r2SCAN+D4 gives NNbO (space group Pmmn) an E<sub>f</sub> of -1.90 eV/atom.
phonons alone in PBEsol, at 300 K gives HfNTi (space group Cmmm) an electron λ<sub>mfp</sub>(300 K) of 5.8 nm.
r2SCAN gives CFe<sub>3</sub>Zn (space group R-3m) a mean atomic volume of 11.3 Å³/atom.
PBEsol predicts that CoPPd (space group P4/nmm) has an electrical resistivity anisotropy ratio (max/min) of 1.19, an electrical resistivity due to phonon scattering at 300 K along the least resistive direction of 21.43 μΩ·cm, a resistivity of a square wire of width 8 nm at 300 K of 57.9 μΩ·cm, a Drude scattering time τ at 300 K of 32.8 fs, a plasma frequency (PBEsol) of 2.50 eV and a phonon contribution to the electrical resistivity at 77 K (Ziman formula) of 3.71 μΩ·cm.
r2SCAN with the coupling to phonons gives InNaPb<sub>6</sub> (space group P-6m2) a r2SCAN Sommerfeld coefficient of 23.01 mJ/(mol K²).
phonons alone in PBEsol, at 300 K gives IrLi<sub>3</sub>Pd<sub>2</sub> (space group P-3m1) an electron λ<sub>mfp</sub>(300 K) of 20.9 nm.
vdW-DF3-opt2 predicts that CdHSI (space group Pmn21) has an E<sub>f</sub> of -0.42 eV/atom.
HSE06 predicts that CsGa2SbSe2 (space group P-4m2) has a calculated bandgap energy of 0.88 eV.
HSE06 gives LiMoO<sub>4</sub>Rb (space group Pc) a calculated minimum direct energy gap of 6.11 eV.
r2SCAN, for the best-conducting or the mean polarisation predicts that IrBr2F2 (space group Cmmm) has a threshold energy for interband transitions to give ε″ = 1 (most conductive or averaged polarisation) of 1.77 eV and a first plasmon energy E<sub>p</sub> (best-conducting or mean polarisation) of 1.36 eV.
rev-vdW-DF2 predicts that O<sub>4</sub>PSb (space group P2<sub>1</sub>/m) has a net spin moment of 0.00 μ_B/atom.
r2SCAN gives LiGaTiO4 (space group Imma) a calculated bandgap energy of 2.01 eV.
r2SCAN, of the electrons alone, at long wavelengths gives F<sub>6</sub>Pb<sub>2</sub>Sn (space group Aem2) a linear birefringence of 0.055 and a refractive index n of 1.857.
PBE predicts that NaCl-type HMo has a mean atomic volume of 8.8 Å³/atom.
r2SCAN+U gives F<sub>6</sub>Li<sub>2</sub>Mo (space group P2<sub>1</sub>/c) (remark: the magnetic order is undecided) a net spin moment of 0.22 μ_B/atom.
HSE06 gives AuCuI<sub>4</sub>K<sub>2</sub> (space group Fmm2) a calculated minimum direct energy gap of 3.54 eV and a calculated band gap including spin-orbit coupling of 3.17 eV.